{"formula": "Ca2O5Tl2", "sg": "Cmc21, no. 36", "xc": "DFT-r2SCAN", "calculated direct band gap [eV]": 1.53, "calculated fundamental gap including spin–orbit effects [eV]": 1.31}
{"formula": "RbNbBr3Cl3", "sg": "R3m", "xc": "r2SCAN+rVV10", "calculated direct band gap [eV]": 1.75}